Computed values

HgRuCsAs in P4/nmm, no. 129 / phonons alone in r2SCAN, at 300 K / electron mean free path λ at 300 K (r2SCAN): 6.0 nm